Simulation summary

- Mg3 O4 Zn1 (Cm), Cl_O, on the 2a site, fractional coordinates 0.3, 0, 0.3: r2SCAN with HSE06 band edges (+1/0) donor level above the valence band 4.21 eV, (+1/0) donor level below the conduction band 0.11 eV
- gamma-Ge3N4, Si_N: r2SCAN with HSE06 band edges (+3/+2) triple donor level above the valence band 1.62 eV, (+3/+2) triple donor level below the conduction band 1.82 eV, (+2/+1) double donor level above the valence band 1.70 eV, (+2/+1) double donor level below the conduction band 1.74 eV
- S4 Y2 Zn1 (Pnma), H_i: r2SCAN with HSE06 band edges (remark: further charges may be stable) (+1/−1) transition level above the valence band 2.06 eV, (+1/−1) transition level below the conduction band 1.32 eV
- Cu2CdSiS4 (Pmn21), F on S's site, site 4b at 0.22 0.84 0.87: DFT-HSE06 (remark: further charges may be stable) (+1/−1) transition level above the valence band 1.95 eV, (+1/−1) transition level below the conduction band 0.38 eV
- SrSc2F8 (C2/m), interstitial Sc: DFT-HSE06 (+3/+2) triple donor level above the valence band 6.20 eV, (+3/+2) triple donor level below the conduction band 1.91 eV, (+2/+1) double donor level above the valence band 7.21 eV, (+2/+1) double donor level below the conduction band 0.90 eV, (+1/0) donor level above the valence band 7.55 eV, (+1/0) donor level below the conduction band 0.55 eV
- Cd2 Mg1 S3 (Imm2), S_i: DFT-HSE06 (+2/+1) double donor level above the valence band 0.01 eV, (+2/+1) double donor level below the conduction band 2.77 eV, (+1/0) donor level above the valence band 0.63 eV, (+1/0) donor level below the conduction band 2.15 eV
- rock-salt MgO, Ti_i: DD-RSH-CAM (remark: further charges may be stable) (+1/0) donor level above the valence band 7.32 eV, (+1/0) donor level below the conduction band 1.25 eV
- Ga2 Se2 Te1 (I4_1md), F_Te: DFT-HSE06 (+1/0) donor level above the valence band 1.23 eV, (+1/0) donor level below the conduction band 1.29 eV, (0/−1) acceptor level above the valence band 1.34 eV, (0/−1) acceptor level below the conduction band 1.18 eV
- wurtzite BeO (P6_3mc), Li_Be-B_Be associate: DFT-HSE06 (remark: some electrons of B_Be–Li_Be(-4) may be the host's own; B_Be–Li_Be(-4) may not be converged) (−2/−4) transition level above the valence band 9.00 eV, (−2/−4) transition level below the conduction band 0.58 eV
- Sr6Sc2Al4O15 (C2), N on O's site, site 4c at 0.24 0.3 0.23: DD-RSH-CAM (+1/0) donor level above the valence band 2.59 eV, (+1/0) donor level below the conduction band 4.86 eV, (0/−1) acceptor level above the valence band 3.79 eV, (0/−1) acceptor level below the conduction band 3.67 eV
- Ga1 In1 O4 Zn1 (P2/m), V_Ga-Mg_Zn associate, ordered arrangement of the alloy atoms: DFT-r2SCAN (remark: the host may rearrange around Mg_Zn–v_Ga(0)) (0/−3) transition level above the valence band 0.68 eV
- ilmenite-type MgSnO3, V_Mg: DFT-HSE06 (−1/−2) double acceptor level above the valence band 1.65 eV, (−1/−2) double acceptor level below the conduction band 2.86 eV
- Ge1 O8 Y4 (Pnma), Mg_Y, 8d site (0.1, 0.01, 0.53): DFT-HSE06 (+2/+1) double donor level above the valence band 0.90 eV, (+2/+1) double donor level below the conduction band 4.11 eV, (+1/−1) transition level above the valence band 1.38 eV, (+1/−1) transition level below the conduction band 3.62 eV
- Ca4 Ge1 N4 (P2_1/c), N_i: DFT-HSE06 (remark: further charges may be stable) (0/−1) acceptor level above the valence band 1.73 eV, (0/−1) acceptor level below the conduction band 0.72 eV
- Ba1 In2 O4 (P2_1/m), In_Ba: r2SCAN with HSE06 band edges (remark: further charges may be stable) (+1/−1) transition level above the valence band 2.66 eV, (+1/−1) transition level below the conduction band 1.04 eV
- Ca1 O6 P2 (Cc), F_O, on the 4a site, fractional coordinates 0.16, 0.22, 0.65: DFT-HSE06 (+1/−1) transition level above the valence band 4.50 eV, (+1/−1) transition level below the conduction band 3.19 eV